Computed values

## (100) PtCu5 surface in C2/m, monoclinic, film thickness 10.5 Å
r²SCAN results
WF: 4.52 eV

## PdAu, (110)-oriented slab, roughly 10 Å in thickness, a {100} face of the cubic parent, outermost gold substituted with copper
r2SCAN+SOC results
remark: doubtful
WF: 4.76 eV

## (110) Si3C surface in Imm2, orthorhombic, film thickness 16.1 Å
LDA results
WF: 4.58 eV

## (010) AuCuSn8 surface in C222, orthorhombic, film thickness 17.4 Å
GGA-PBEsol results
WF: 4.05 eV

## (11-20) InBNSb surface in P3m1, trigonal, film thickness 5.4 Å
GGA-PBEsol results
WF: 4.59 eV

## PdNiGe2 in Pmn21, (100) surface, 5.3 Å film
RPBE results
WF: 4.24 eV

## (100) Ti3MoSi2C6 surface in C2, monoclinic, film thickness 9.7 Å
r2SCAN+D3(BJ) results
WF: 3.90 eV

## (010) SnPbSi4Ge6 surface in Cm, monoclinic, film thickness 18.3 Å
GGA-PBEsol results
WF: 4.67 eV

## CuScAsCl in R3m, rhombohedral, nanosheet, 2 layers thick
r²SCAN results
remark: doubtful
WF: 3.76 eV

## (110) ScVSi4 surface in F222, orthorhombic, film thickness 4.1 Å
r²SCAN results
WF: 3.68 eV

## Fe2AsCl in P4mm, tetragonal, nanosheet, 4 layers thick
LDA results
remark: doubtful
WF: 4.91 eV

## (10-11) LaAu2 surface in P6/mmm, hexagonal, film thickness 8.1 Å
r²SCAN results
WF: 3.25 eV

## V2CO2, Fe(V) in a sheet, sublattice concentration 1/8
r²SCAN results
remark: doubtful
WF: 5.81 eV

## C54 TiSi2 in Fddd, (001) surface, 10.7 Å film
GGA-PBEsol results
WF: 3.75 eV
experimental value: TiSi2 (Fddd): work function 3.95 eV

## (11-20) WTiC2 surface in R-3m, rhombohedral, film thickness 6.1 Å
r²SCAN results
WF: 4.18 eV

## TiNbSiGe in Cm, (010) surface, 7.2 Å film
revPBE results
WF: 4.06 eV